Crystal & Symmetry & Theory & Result \\
\hline
La3Co2(CN)2N & I4/mmm & r2SCAN & volume 13.4 Å³/atom \\
Cd5Te4S & R3m & r2SCAN+rVV10 & stiffness coefficient c11 67.2 GPa; stiffness coefficient c12 35.0 GPa; stiffness coefficient c13 31.9 GPa; stiffness coefficient c33 73.4 GPa; stiffness coefficient c44 11.7 GPa; stiffness coefficient c14 -5.7 GPa \\
Mg6In8Ga & R-3 & r2SCAN & stiffness coefficient c15 2.4 GPa \\
GeNbS2 & P63/mmc & r2SCAN & plasma energy ħω_p 3.90 eV; rms Fermi velocity ⟨v_F²⟩^(1/2) 6.24 ×10⁵ m/s; resistivity–mean free path product (ρλ) 23.3 ×10⁻¹⁶ Ω m²; smallest principal plasma frequency 2.15 eV; ħω_p (max) 4.52 eV; electrical resistivity times electron mean free path (ρ·λ) for transport along the best axis 17.8 ×10⁻¹⁶ Ω m² \\
Ba2PuHfO6 & R-3 & HSE06 & theoretical smallest valence-to-conduction band separation at the same k-point 3.78 eV \\
CmTiO3Cl & C2/m & r2SCAN shifted to the HSE06 gap & RI (long-wavelength limit) 2.05; clamped-ion dielectric permittivity ε(∞) 4.22; refractive index at 589 nm 2.10; long-wavelength Δn 0.040; refractive-index anisotropy at 589 nm 0.043; Abbe number V_d 32 \\
V3Br8 & R-3m & r2SCAN+U+rVV10 & magnetic moment at the V site 2.16 μB \\
Co3Sb4O6F6 & R3 & r2SCAN+U & in-plane (ab) electron effective mass 0.60 m₀; effective electron mass in the c direction 0.60 m₀ \\